Relaxed structures from a DFT study of these cases:
- a P vacancy with added F near the interface of pseudomorphic In0.5Ga0.5As on InP(001)
- a P vacancy near the interface of pseudomorphic In0.5Ga0.5As on InP(001)

They can include metastable forms and reference structures, such as a clean host or a free molecule. Learned potentials proposed many of the starting structures, and made any amorphous part.

A periodic cell (As56FGa24In72P39, charge +2), relaxed in r2SCAN:
192
Lattice="11.8138 0 0 0 11.8138 0 0 0 35.5036" pbc="T T T"
As 4.371 1.565 0.774
As 10.277 1.565 0.774
As 1.529 4.331 0.774
As 7.436 4.331 0.773
As 4.371 7.472 0.773
As 10.278 7.472 0.774
As 1.529 10.237 0.772
As 7.436 10.238 0.774
Ga 2.952 2.952 2.247
Ga 8.858 2.951 2.247
In -0.001 5.905 2.212
In 5.905 5.905 2.212
Ga 2.951 8.858 2.247
Ga 8.859 8.858 2.247
In -0.001 11.811 2.211
In 5.906 11.812 2.212
As 1.599 1.46 3.691
As 7.506 1.46 3.691
As 4.3 4.45 3.691
As 10.207 4.449 3.69
As 1.599 7.367 3.69
As 7.506 7.367 3.691
As 4.3 10.356 3.69
As 10.207 10.356 3.69
In 5.905 2.958 5.135
In 11.812 2.959 5.137
In 5.905 8.865 5.136
In 11.812 8.865 5.135
Ga 2.951 0.005 5.164
Ga 8.858 0.005 5.165
Ga 2.951 5.912 5.165
Ga 8.858 5.911 5.164
As 4.314 1.487 6.617
As 10.22 1.487 6.618
As 1.584 4.438 6.619
As 7.491 4.436 6.616
As 4.313 7.394 6.618
As 10.221 7.394 6.617
As 1.584 10.343 6.616
As 7.491 10.343 6.618
In 5.904 0.012 8.083
In 11.812 0.011 8.081
Ga 2.951 2.965 8.067
Ga 8.857 2.965 8.068
In 5.904 5.917 8.08
In 11.81 5.92 8.085
Ga 2.95 8.874 8.067
Ga 8.858 8.871 8.067
As 1.592 1.497 9.543
As 7.499 1.498 9.547
As 4.307 4.439 9.546
As 10.211 4.439 9.546
As 1.591 7.409 9.547
As 7.499 7.402 9.543
As 4.304 10.347 9.546
As 10.212 10.347 9.545
Ga 2.95 0.021 10.991
Ga 8.859 0.018 10.991
In 5.905 2.972 11.01
In 11.81 2.969 11.002
Ga 2.95 5.927 10.986
Ga 8.854 5.923 10.992
In 5.906 8.878 11.002
In 11.811 8.884 11.011
As 4.312 1.485 12.477
As 10.22 1.486 12.475
As 1.584 4.465 12.466
As 7.492 4.463 12.481
As 4.316 7.39 12.47
As 10.217 7.391 12.472
As 1.58 10.384 12.48
As 7.491 10.37 12.47
Ga 2.95 2.986 13.891
Ga 8.859 2.974 13.903
In 11.802 5.919 13.945
Ga 2.954 8.89 13.882
Ga 8.858 8.886 13.892
In 5.909 0.025 13.951
In 11.811 0.04 13.967
In 5.897 5.927 13.957
As 7.506 1.53 15.403
As 1.587 1.576 15.415
As 4.295 4.422 15.412
As 10.212 4.422 15.412
As 1.599 7.435 15.378
As 7.513 7.428 15.399
As 4.298 10.333 15.395
As 10.205 10.335 15.398
Ga 8.86 0.029 16.819
Ga 2.961 0.062 16.782
Ga 2.924 5.933 16.799
Ga 8.855 5.917 16.824
In 0.002 3.022 16.943
In 5.906 2.975 16.89
In 5.918 8.889 16.865
In 11.805 8.864 16.851
As 4.358 1.405 18.322
As 10.275 1.4 18.326
As 7.448 4.543 18.328
As 4.389 7.251 18.315
As 10.256 7.335 18.316
As 1.489 10.507 18.264
As 7.433 10.47 18.312
As 1.552 4.626 18.406
In 3.229 9.158 19.58
In 5.923 0.05 19.921
In 11.801 0.035 19.94
In 2.929 2.948 19.88
In 8.865 2.97 19.876
In 11.695 5.928 19.949
In 8.823 8.887 19.857
In 5.947 5.921 19.954
P 1.474 1.496 21.394
P 7.406 1.499 21.394
P 4.469 4.374 21.366
P 10.338 4.404 21.435
F 0.756 7.389 21.407
P 7.407 7.405 21.396
P 4.464 10.333 21.416
P 10.338 10.306 21.35
In 5.929 2.9 22.918
In 11.805 2.912 22.897
In 8.828 5.873 22.885
In 5.945 8.842 22.887
In 11.689 8.829 22.885
In 2.933 11.809 22.862
In 8.866 11.793 22.863
In 3.217 5.61 23.145
P 1.485 10.244 24.273
P 4.417 1.437 24.354
P 10.335 1.438 24.353
P 1.443 4.389 24.393
P 7.376 4.404 24.37
P 10.323 7.316 24.361
P 4.451 7.395 24.373
P 7.394 10.329 24.351
In 8.861 8.845 25.844
In 0.003 11.743 25.803
In 5.908 11.79 25.849
In 2.961 2.893 25.884
In 8.864 2.92 25.852
In 5.929 5.876 25.884
In 11.811 5.899 25.893
In 2.93 8.84 25.868
P 1.459 1.411 27.293
P 7.38 1.452 27.309
P 4.425 4.406 27.315
P 10.335 4.399 27.314
P 1.478 7.364 27.333
P 7.394 7.37 27.315
P 4.428 10.313 27.302
P 10.343 10.31 27.302
In -0.001 2.913 28.794
In 5.91 2.929 28.806
In 2.956 5.88 28.821
In 8.864 5.882 28.812
In 5.903 8.842 28.803
In 11.808 8.846 28.815
In 2.955 11.785 28.807
In 8.863 11.792 28.797
P 4.421 1.465 30.26
P 10.329 1.461 30.262
P 1.477 4.389 30.257
P 7.387 4.403 30.264
P 4.426 7.373 30.266
P 10.329 7.372 30.267
P 1.481 10.31 30.269
P 7.389 10.31 30.257
In 0.001 5.884 31.729
In 5.909 5.891 31.735
In 0 11.798 31.736
In 5.908 11.797 31.728
In 2.953 2.934 31.774
In 8.861 2.936 31.773
In 2.954 8.843 31.777
In 8.857 8.845 31.775
P 1.469 1.44 33.219
P 7.375 1.439 33.215
P 4.433 4.44 33.216
P 10.34 4.439 33.217
P 1.468 7.342 33.215
P 7.376 7.348 33.219
P 4.436 10.349 33.216
P 10.339 10.347 33.217
In 0 2.944 34.678
In 5.907 2.943 34.675
In 2.954 5.896 34.731
In 8.861 5.897 34.731
In 0 8.848 34.674
In 5.906 8.851 34.677
In 2.954 11.804 34.731
In 8.86 11.804 34.73

A periodic cell (As56FGa24In72P39, charge -1, net moment 1 μB), relaxed in r2SCAN:
192
Lattice="11.8138 0 0 0 11.8138 0 0 0 35.5036" pbc="T T T"
As 4.373 1.561 0.762
As 10.281 1.562 0.762
As 1.532 4.328 0.763
As 7.44 4.33 0.762
As 4.375 7.469 0.763
As 10.28 7.468 0.763
As 1.533 10.237 0.762
As 7.439 10.235 0.762
Ga 2.952 2.946 2.238
Ga 8.86 2.947 2.238
In -0.001 5.899 2.204
In 5.907 5.9 2.205
Ga 2.953 8.853 2.238
Ga 8.859 8.853 2.238
In -0.001 11.807 2.204
In 5.906 11.806 2.204
As 1.599 1.456 3.684
As 7.506 1.455 3.683
As 4.302 4.441 3.683
As 10.209 4.441 3.684
As 1.6 7.361 3.684
As 7.506 7.362 3.684
As 4.302 10.348 3.684
As 10.208 10.349 3.683
In 5.904 2.948 5.141
In 11.811 2.949 5.142
In 5.904 8.856 5.141
In 11.81 8.856 5.14
Ga 2.951 5.902 5.166
Ga 8.857 5.903 5.165
Ga 2.95 11.81 5.165
Ga 8.857 11.809 5.166
As 4.313 1.473 6.615
As 10.221 1.473 6.616
As 1.584 4.429 6.616
As 7.49 4.429 6.614
As 4.314 7.38 6.616
As 10.22 7.381 6.615
As 1.583 10.336 6.613
As 7.49 10.335 6.616
Ga 2.948 2.951 8.079
Ga 8.855 2.953 8.077
In 5.902 5.904 8.1
In 11.81 5.908 8.099
Ga 2.945 8.859 8.076
Ga 8.855 8.858 8.079
In 5.901 11.812 8.1
In 11.809 11.812 8.1
As 1.589 1.486 9.549
As 7.495 1.489 9.547
As 4.303 4.421 9.548
As 10.211 4.421 9.545
As 1.587 7.399 9.549
As 7.497 7.393 9.549
As 4.301 10.326 9.546
As 10.211 10.326 9.548
Ga 8.853 0.001 11.008
In 5.899 2.955 11.036
In 11.807 2.958 11.034
Ga 2.945 5.91 11.009
Ga 8.856 5.907 11.011
In 5.895 8.859 11.034
In 11.804 8.864 11.041
Ga 2.945 11.81 11.012
As 4.309 1.457 12.479
As 10.216 1.462 12.477
As 1.58 4.456 12.479
As 7.489 4.452 12.48
As 4.307 7.365 12.483
As 10.215 7.366 12.485
As 1.579 10.36 12.49
As 7.483 10.36 12.474
Ga 2.941 2.953 13.919
Ga 8.855 2.957 13.922
Ga 2.938 8.854 13.931
Ga 8.838 8.863 13.921
In 5.897 0 13.99
In 11.808 0.02 13.998
In 5.905 5.914 13.993
In 11.812 5.916 13.998
As 1.587 1.538 15.426
As 7.499 1.516 15.414
As 4.31 4.382 15.401
As 10.2 4.399 15.411
As 1.598 7.417 15.428
As 7.488 7.433 15.425
As 4.293 10.308 15.411
As 10.19 10.316 15.396
Ga 8.848 0.005 16.849
Ga 2.969 5.878 16.849
Ga 8.861 5.922 16.847
Ga 2.929 11.811 16.844
In 5.902 2.951 16.938
In 5.865 8.861 16.948
In 11.78 8.882 16.916
In 11.807 2.994 16.954
As 4.349 1.371 18.341
As 10.261 1.383 18.339
As 7.45 4.535 18.34
As 10.316 7.236 18.333
As 4.293 7.31 18.349
As 1.574 10.395 18.322
As 7.434 10.442 18.34
As 1.498 4.611 18.364
In 2.905 2.979 19.849
In 8.876 8.818 19.831
In 8.911 3.007 19.921
In 5.88 5.944 19.901
In 0.033 11.793 19.884
In 2.563 8.548 20.033
In 5.843 11.756 19.968
In 0.317 6.317 20.109
P 10.471 4.527 21.298
P 4.315 10.184 21.306
P 1.47 1.489 21.373
P 7.38 1.485 21.358
P 4.395 4.442 21.377
P 7.383 7.4 21.372
P 10.399 10.25 21.352
In 11.782 2.965 22.816
In 8.886 5.865 22.779
F 1.546 7.344 22.815
In 5.89 8.88 22.819
In 2.982 11.78 22.782
In 8.881 11.784 22.8
In 5.904 2.945 22.852
In 11.797 8.854 22.989
In 3.045 5.803 23.078
P 4.428 1.446 24.314
P 10.338 1.456 24.308
P 7.403 4.423 24.312
P 7.394 10.329 24.31
P 1.51 10.36 24.347
P 1.454 4.349 24.391
P 10.3 7.331 24.354
P 4.504 7.392 24.39
In 0 0.004 25.801
In 2.968 2.889 25.833
In 8.864 2.93 25.786
In 0.002 5.888 25.817
In 5.963 5.882 25.832
In 2.961 8.849 25.811
In 8.846 8.85 25.805
In 5.92 11.801 25.787
P 1.476 1.444 27.316
P 7.388 1.461 27.282
P 4.445 4.408 27.284
P 10.335 4.405 27.29
P 1.482 7.369 27.288
P 7.404 7.372 27.318
P 4.446 10.329 27.288
P 10.341 10.326 27.279
In 0 2.939 28.769
In 5.916 2.935 28.763
In 2.964 5.888 28.757
In 8.877 5.885 28.779
In 0.002 8.85 28.756
In 5.91 8.85 28.769
In 2.966 11.787 28.778
In 8.865 11.8 28.759
P 4.432 1.471 30.248
P 10.332 1.468 30.248
P 1.489 4.41 30.243
P 7.393 4.405 30.249
P 4.427 7.376 30.244
P 10.343 7.38 30.249
P 1.484 10.308 30.25
P 7.395 10.319 30.247
In 2.958 2.941 31.741
In 8.864 2.938 31.746
In 0.01 5.895 31.703
In 5.91 5.894 31.701
In 2.956 8.842 31.745
In 8.866 8.848 31.741
In 0.004 11.799 31.701
In 5.913 11.801 31.704
P 1.473 1.442 33.201
P 7.38 1.442 33.207
P 4.438 4.443 33.203
P 10.347 4.443 33.201
P 1.474 7.347 33.209
P 7.38 7.349 33.201
P 4.438 10.348 33.202
P 10.346 10.349 33.204
In 0.002 2.943 34.656
In 5.908 2.943 34.658
In 2.957 5.895 34.713
In 8.863 5.896 34.708
In 0.002 8.85 34.659
In 5.909 8.849 34.656
In 2.956 11.803 34.708
In 8.863 11.802 34.712

A periodic cell (As56FGa24In72P39, charge -2), relaxed in r2SCAN:
192
Lattice="11.8138 0 0 0 11.8138 0 0 0 35.5036" pbc="T T T"
As 4.377 1.556 0.755
As 10.284 1.554 0.757
As 1.537 4.32 0.757
As 7.442 4.323 0.754
As 4.38 7.461 0.758
As 10.284 7.463 0.754
As 1.536 10.229 0.753
As 7.444 10.229 0.757
Ga 2.954 2.942 2.233
Ga 8.861 2.943 2.23
In 0.001 5.894 2.195
In 5.909 5.893 2.199
Ga 2.954 8.85 2.23
Ga 8.862 8.849 2.232
In 0.002 11.8 2.197
In 5.908 11.801 2.195
As 1.593 1.459 3.682
As 7.5 1.458 3.681
As 4.296 4.445 3.684
As 10.203 4.445 3.681
As 1.593 7.365 3.681
As 7.5 7.366 3.682
As 4.296 10.352 3.681
As 10.203 10.352 3.683
In 5.897 2.953 5.141
In 11.803 2.955 5.142
In 5.895 8.861 5.141
In 11.803 8.861 5.141
Ga 2.943 0.004 5.163
Ga 8.849 0.003 5.166
Ga 2.942 5.911 5.168
Ga 8.849 5.91 5.164
As 4.298 1.488 6.618
As 10.204 1.489 6.62
As 1.565 4.445 6.62
As 7.475 4.444 6.616
As 4.296 7.397 6.621
As 10.203 7.395 6.617
As 1.567 10.354 6.614
As 7.473 10.351 6.618
In 5.883 0.015 8.108
In 11.793 0.016 8.106
Ga 2.931 2.97 8.084
Ga 8.836 2.972 8.085
In 5.885 5.921 8.105
In 11.789 5.926 8.109
Ga 2.926 8.883 8.085
Ga 8.836 8.876 8.084
As 1.565 1.514 9.556
As 7.469 1.516 9.555
As 4.278 4.446 9.554
As 10.183 4.447 9.558
As 1.555 7.434 9.555
As 7.471 7.419 9.555
As 4.275 10.356 9.559
As 10.186 10.352 9.552
Ga 2.918 0.034 11.033
Ga 8.828 0.03 11.017
In 11.783 2.986 11.049
Ga 2.913 5.945 11.011
Ga 8.823 5.937 11.029
In 5.869 8.886 11.047
In 5.87 2.983 11.052
In 11.772 8.898 11.062
As 4.27 1.505 12.505
As 10.185 1.493 12.487
As 1.546 4.503 12.483
As 7.445 4.492 12.5
As 4.266 7.4 12.487
As 10.175 7.403 12.502
As 1.542 10.404 12.507
As 7.452 10.396 12.482
Ga 2.901 3.021 13.948
Ga 8.824 2.994 13.932
Ga 2.901 8.894 13.947
Ga 8.792 8.899 13.948
In 5.863 0.033 14.004
In 11.776 0.067 14.032
In 5.842 5.949 14.019
In 11.779 5.959 14.017
As 1.54 1.623 15.446
As 7.459 1.56 15.413
As 10.161 4.447 15.418
As 1.565 7.457 15.448
As 7.405 7.484 15.441
As 10.17 10.336 15.411
As 4.248 10.35 15.419
As 4.237 4.457 15.464
Ga 8.817 0.04 16.833
Ga 2.886 0.065 16.836
Ga 8.795 5.97 16.831
In 5.857 2.997 16.945
In 11.783 3.099 17.009
Ga 2.899 5.965 16.961
In 5.766 8.886 17.005
In 11.765 8.909 16.961
As 4.309 1.42 18.346
As 10.223 1.436 18.302
As 7.398 4.585 18.339
As 10.238 7.265 18.312
As 1.55 10.477 18.311
As 7.387 10.485 18.303
As 1.417 4.721 18.505
As 4.176 7.413 18.501
In 8.839 8.892 19.82
In 11.777 0.023 19.873
In 2.861 3.005 19.887
In 8.82 2.981 19.896
In 5.854 5.998 19.933
In 5.874 0.028 19.952
In 2.609 8.907 20.239
In 11.748 6.23 20.28
P 10.38 10.273 21.313
P 1.484 1.449 21.375
P 7.402 1.469 21.388
P 4.45 4.394 21.376
P 10.33 4.355 21.385
P 7.427 7.39 21.374
P 4.48 10.316 21.391
In 0.331 8.489 22.162
In 11.812 2.891 22.847
In 5.967 8.855 22.849
In 8.919 11.747 22.81
In 5.938 2.914 22.88
In 8.913 5.879 22.866
In 2.972 11.752 22.867
F 1.771 7.125 23.087
In 3.225 5.629 23.214
P 1.427 10.17 24.139
P 10.491 7.418 24.15
P 4.462 1.424 24.347
P 10.371 1.396 24.337
P 7.428 4.391 24.348
P 7.456 10.3 24.34
P 1.498 4.25 24.432
P 4.611 7.351 24.433
In 0.021 5.914 25.7
In 2.936 8.827 25.69
In 8.993 8.775 25.708
In 0.077 11.668 25.7
In 8.911 2.896 25.795
In 5.953 11.755 25.796
In 2.994 2.816 25.89
In 6.038 5.855 25.893
P 10.397 4.403 27.248
P 1.515 7.336 27.242
P 4.447 10.268 27.245
P 1.483 1.337 27.298
P 7.42 1.429 27.286
P 4.476 4.377 27.303
P 7.511 7.365 27.303
P 10.389 10.28 27.261
In 0.031 2.896 28.713
In 2.979 5.871 28.732
In 0.046 8.804 28.722
In 5.95 8.818 28.714
In 8.909 11.755 28.728
In 5.949 2.9 28.765
In 8.937 5.849 28.761
In 3 11.726 28.758
P 4.452 1.432 30.239
P 10.36 1.443 30.226
P 1.508 4.374 30.217
P 7.43 4.383 30.24
P 4.461 7.355 30.219
P 10.385 7.353 30.246
P 1.51 10.266 30.246
P 7.419 10.289 30.225
In 2.977 2.913 31.715
In 8.892 2.908 31.726
In 0.04 5.858 31.687
In 5.935 5.871 31.676
In 2.989 8.809 31.728
In 8.889 8.82 31.715
In 0.029 11.773 31.676
In 5.94 11.769 31.685
P 1.488 1.423 33.19
P 7.397 1.421 33.196
P 4.454 4.423 33.186
P 10.364 4.421 33.195
P 1.496 7.322 33.2
P 7.396 7.331 33.19
P 4.458 10.328 33.196
P 10.361 10.331 33.189
In 0.017 2.922 34.645
In 5.921 2.926 34.641
In 0.017 8.83 34.639
In 5.926 8.83 34.646
In 2.976 5.874 34.701
In 8.877 5.88 34.693
In 2.97 11.786 34.693
In 8.879 11.784 34.697

A periodic cell (As56FGa24In72P39, charge -1, net moment 1 μB), relaxed in r2SCAN:
192
Lattice="11.8138 0 0 0 11.8138 0 0 0 35.5036" pbc="T T T"
As 4.377 1.561 0.757
As 10.283 1.559 0.759
As 1.536 4.328 0.757
As 7.441 4.327 0.757
As 4.377 7.466 0.76
As 10.285 7.468 0.756
As 1.534 10.232 0.756
As 7.443 10.235 0.758
Ga 2.954 2.947 2.235
Ga 8.86 2.946 2.235
In 0.001 5.899 2.2
In 5.908 5.897 2.202
Ga 2.953 8.853 2.235
Ga 8.861 8.854 2.234
In 0.001 11.804 2.201
In 5.907 11.806 2.2
As 1.595 1.46 3.684
As 7.503 1.459 3.685
As 4.298 4.446 3.687
As 10.206 4.447 3.684
As 1.596 7.366 3.685
As 7.503 7.367 3.685
As 4.298 10.353 3.684
As 10.205 10.353 3.686
In 5.899 2.953 5.144
In 11.806 2.955 5.144
In 5.898 8.861 5.144
In 11.806 8.861 5.144
Ga 2.945 0.003 5.167
Ga 8.851 0.002 5.17
Ga 2.944 5.91 5.171
Ga 8.852 5.909 5.167
As 4.303 1.484 6.623
As 10.21 1.486 6.624
As 1.572 4.441 6.626
As 7.481 4.439 6.621
As 4.302 7.393 6.626
As 10.209 7.392 6.623
As 1.573 10.348 6.62
As 7.478 10.346 6.623
In 5.889 0.01 8.111
In 11.798 0.01 8.106
Ga 2.937 2.964 8.088
Ga 8.842 2.966 8.089
In 5.891 5.915 8.106
In 11.795 5.921 8.112
Ga 2.933 8.875 8.089
Ga 8.842 8.871 8.087
As 1.573 1.503 9.561
As 7.478 1.506 9.563
As 4.289 4.437 9.561
As 10.191 4.439 9.564
As 1.567 7.42 9.566
As 7.479 7.409 9.56
As 4.284 10.347 9.565
As 10.194 10.346 9.559
Ga 2.925 0.022 11.034
Ga 8.836 0.019 11.023
In 11.791 2.974 11.047
Ga 2.926 5.929 11.019
Ga 8.832 5.927 11.031
In 5.877 8.874 11.047
In 5.88 2.973 11.055
In 11.782 8.89 11.06
As 4.281 1.491 12.509
As 10.197 1.483 12.496
As 1.56 4.479 12.493
As 7.46 4.477 12.508
As 4.282 7.386 12.498
As 10.188 7.392 12.505
As 1.551 10.393 12.515
As 7.462 10.379 12.491
Ga 8.837 2.981 13.939
Ga 2.91 8.878 13.944
Ga 8.81 8.885 13.947
In 5.873 0.02 14.002
In 11.787 0.057 14.036
Ga 2.913 2.993 13.957
In 5.859 5.931 14.023
In 11.79 5.941 14.008
As 7.472 1.542 15.418
As 10.188 4.429 15.429
As 1.573 7.438 15.449
As 7.444 7.454 15.448
As 4.259 10.329 15.42
As 10.179 10.327 15.42
As 1.554 1.594 15.475
As 4.25 4.436 15.467
Ga 8.83 0.032 16.841
Ga 8.825 5.936 16.849
Ga 2.901 0.021 16.854
In 5.868 2.974 16.942
Ga 2.907 5.943 16.944
In 11.763 8.88 16.947
In 11.806 3.09 17.026
In 5.803 8.869 16.972
As 4.312 1.397 18.344
As 10.246 1.419 18.314
As 7.415 4.56 18.337
As 10.247 7.271 18.346
As 1.525 10.434 18.343
As 7.39 10.471 18.303
As 1.451 4.716 18.53
As 4.243 7.36 18.456
In 8.816 8.887 19.834
In 5.864 0.002 19.943
In 11.775 0.01 19.904
In 2.89 2.981 19.899
In 8.842 2.975 19.89
In 5.873 5.945 19.945
In 2.745 8.841 20.152
In 11.794 6.245 20.278
P 10.34 10.285 21.329
P 7.425 1.432 21.373
P 1.474 1.455 21.387
P 4.558 4.271 21.366
P 10.344 4.393 21.384
P 7.406 7.385 21.387
P 4.453 10.293 21.417
F 2.673 6.987 21.503
In 0.188 8.549 22.288
In -0.001 2.922 22.848
In 8.91 11.753 22.83
In 5.99 2.841 22.899
In 8.888 5.872 22.869
In 5.949 8.838 22.876
In 2.945 11.751 22.869
In 3.285 5.665 23.017
P 1.428 10.135 24.147
P 10.459 7.402 24.188
P 4.436 1.419 24.346
P 10.371 1.418 24.33
P 1.503 4.405 24.317
P 7.43 10.312 24.344
P 7.416 4.387 24.354
P 4.531 7.355 24.41
In 0.01 5.923 25.749
In 8.966 8.807 25.73
In 0.053 11.672 25.699
In 2.968 2.909 25.812
In 8.905 2.904 25.807
In 2.931 8.836 25.754
In 5.931 11.768 25.811
In 5.987 5.861 25.869
P 1.484 1.387 27.232
P 7.408 1.44 27.285
P 4.452 4.389 27.294
P 10.388 4.409 27.256
P 1.498 7.348 27.274
P 7.477 7.366 27.278
P 4.437 10.284 27.262
P 10.378 10.294 27.267
In 0.033 2.898 28.713
In 0.029 8.825 28.75
In 5.943 8.821 28.725
In 2.978 11.774 28.74
In 8.895 11.771 28.74
In 5.932 2.914 28.761
In 2.972 5.876 28.753
In 8.915 5.868 28.758
P 4.44 1.448 30.234
P 10.356 1.456 30.222
P 1.498 4.377 30.22
P 7.417 4.396 30.231
P 4.453 7.364 30.224
P 10.365 7.363 30.245
P 1.505 10.301 30.235
P 7.41 10.297 30.224
In 2.971 2.924 31.727
In 8.884 2.923 31.724
In 0.027 5.868 31.689
In 5.929 5.88 31.685
In 2.98 8.833 31.725
In 8.878 8.832 31.727
In 0.02 11.788 31.685
In 5.928 11.781 31.686
P 1.482 1.432 33.195
P 7.391 1.431 33.189
P 4.45 4.432 33.189
P 10.357 4.429 33.195
P 1.49 7.336 33.189
P 7.39 7.34 33.194
P 4.451 10.339 33.195
P 10.355 10.341 33.191
In 5.919 2.933 34.645
In 0.013 8.838 34.642
In 0.011 2.933 34.651
In 2.969 5.887 34.7
In 8.873 5.887 34.7
In 5.919 8.84 34.651
In 2.965 11.795 34.701
In 8.872 11.795 34.7

A periodic cell (As56FGa24In72P39, charge -1, net moment 1 μB), relaxed in r2SCAN:
192
Lattice="11.8138 0 0 0 11.8138 0 0 0 35.5036" pbc="T T T"
As 4.37 1.558 0.761
As 10.277 1.557 0.762
As 1.529 4.324 0.761
As 7.435 4.324 0.762
As 4.37 7.464 0.761
As 10.278 7.465 0.761
As 1.529 10.232 0.762
As 7.436 10.232 0.761
Ga 2.949 2.942 2.237
Ga 8.856 2.941 2.237
In 5.902 5.895 2.202
In 11.81 5.895 2.202
Ga 2.949 8.848 2.237
Ga 8.856 8.849 2.237
In 5.903 11.802 2.202
In 11.809 11.802 2.203
As 1.596 1.45 3.686
As 7.503 1.449 3.687
As 4.299 4.437 3.687
As 10.206 4.436 3.685
As 1.596 7.356 3.686
As 7.503 7.357 3.685
As 4.299 10.343 3.685
As 10.206 10.344 3.687
In 5.901 2.943 5.142
In 11.808 2.944 5.142
In 11.807 8.85 5.143
In 5.9 8.851 5.142
Ga 2.947 5.897 5.169
Ga 8.854 5.897 5.166
Ga 2.948 11.804 5.166
Ga 8.854 11.804 5.169
As 4.311 1.467 6.62
As 10.218 1.469 6.622
As 1.581 4.422 6.622
As 7.488 4.423 6.62
As 4.31 7.376 6.623
As 10.217 7.374 6.62
As 1.581 10.33 6.619
As 7.487 10.329 6.621
Ga 2.947 2.945 8.083
Ga 8.853 2.948 8.084
In 5.9 5.899 8.103
In 11.806 5.9 8.105
Ga 2.943 8.855 8.084
Ga 8.852 8.852 8.083
In 5.9 11.807 8.104
In 11.807 11.806 8.103
As 1.588 1.479 9.557
As 7.495 1.483 9.556
As 4.302 4.414 9.555
As 10.209 4.415 9.56
As 1.583 7.392 9.557
As 7.494 7.387 9.557
As 4.301 10.323 9.557
As 10.208 10.321 9.554
In 11.806 2.946 11.044
In 5.9 2.952 11.043
Ga 2.945 5.905 11.014
Ga 8.85 5.903 11.023
In 5.895 8.854 11.043
In 11.797 8.855 11.047
Ga 2.945 11.809 11.022
Ga 8.855 11.811 11.016
As 4.309 1.459 12.494
As 10.218 1.45 12.496
As 7.486 4.447 12.498
As 1.579 4.453 12.486
As 4.309 7.356 12.493
As 10.205 7.364 12.502
As 1.578 10.348 12.493
As 7.486 10.354 12.485
Ga 2.947 2.968 13.928
Ga 8.861 2.957 13.937
Ga 2.936 8.845 13.932
Ga 8.832 8.862 13.945
In 5.906 5.913 14.014
In 11.802 5.903 14.005
In 5.902 11.811 13.996
In 11.81 11.809 14.009
As 1.585 1.543 15.414
As 7.504 1.51 15.421
As 4.296 4.405 15.434
As 10.198 4.403 15.435
As 1.587 7.412 15.435
As 4.294 10.293 15.41
As 10.209 10.285 15.429
As 7.495 7.423 15.458
Ga 2.95 0.026 16.802
Ga 8.854 11.802 16.846
In 5.911 2.963 16.934
Ga 2.898 5.87 16.884
Ga 8.906 5.946 16.909
In 11.807 2.986 16.96
In 5.856 8.842 16.958
In 11.762 8.803 16.967
As 4.373 1.353 18.318
As 10.252 1.379 18.33
As 7.441 4.554 18.345
As 7.451 10.411 18.331
As 1.498 10.494 18.259
As 1.489 4.564 18.408
As 4.292 7.264 18.405
As 10.397 7.167 18.48
In 3.026 9.091 19.821
In 5.953 0.021 19.936
In 11.809 0.018 19.943
In 2.966 2.95 19.86
In 8.876 2.983 19.897
In 8.874 8.793 19.852
In 5.876 5.872 19.989
In 0.332 6.074 20.349
F 1.459 8.832 21.284
P 10.289 10.335 21.348
P 1.469 1.505 21.389
P 7.375 1.531 21.396
P 4.377 4.404 21.415
P 10.387 4.397 21.371
P 7.375 7.389 21.393
P 4.504 10.357 21.425
In 2.621 6.04 22.542
In 2.956 0.018 22.839
In 8.883 5.862 22.806
In 8.817 11.81 22.843
In 11.784 2.936 22.913
In 5.877 2.975 22.884
In 5.883 8.794 22.915
In 11.791 9.009 22.882
P 4.313 7.287 24.236
P 1.506 4.419 24.306
P 7.39 4.44 24.335
P 10.399 7.354 24.267
P 7.381 10.306 24.338
P 10.312 1.427 24.353
P 4.436 1.46 24.352
P 1.516 10.359 24.366
In 8.851 2.943 25.806
In 2.948 2.953 25.797
In 0.035 5.865 25.779
In 5.856 5.917 25.753
In 2.983 8.805 25.785
In 8.896 8.825 25.773
In 0 11.807 25.835
In 5.91 11.787 25.814
P 7.385 7.361 27.247
P 1.483 1.468 27.3
P 7.38 1.459 27.291
P 4.434 4.422 27.282
P 10.34 4.423 27.276
P 1.475 7.364 27.281
P 4.429 10.307 27.284
P 10.339 10.307 27.289
In 8.853 5.893 28.744
In 5.925 8.839 28.741
In 5.901 2.942 28.755
In 11.811 2.946 28.756
In 2.954 5.892 28.756
In 0.004 8.833 28.76
In 2.953 11.788 28.76
In 8.86 11.793 28.758
P 4.423 1.467 30.239
P 10.332 1.469 30.238
P 1.482 4.41 30.243
P 7.389 4.408 30.238
P 4.434 7.378 30.233
P 10.325 7.37 30.239
P 1.481 10.307 30.245
P 7.389 10.31 30.241
In 2.951 2.937 31.734
In 8.858 2.938 31.733
In 5.907 5.891 31.693
In 11.811 5.892 31.697
In 2.959 8.841 31.734
In 8.861 8.842 31.736
In 0 11.798 31.694
In 5.906 11.798 31.694
P 1.468 1.438 33.2
P 7.375 1.438 33.199
P 4.434 4.438 33.198
P 10.34 4.437 33.2
P 1.471 7.346 33.199
P 7.375 7.345 33.2
P 4.436 10.346 33.2
P 10.341 10.346 33.199
In 5.904 2.939 34.652
In 11.811 2.938 34.653
In 2.952 5.891 34.704
In 8.858 5.892 34.706
In 0 8.846 34.652
In 5.905 8.845 34.654
In 2.951 11.799 34.705
In 8.858 11.799 34.705
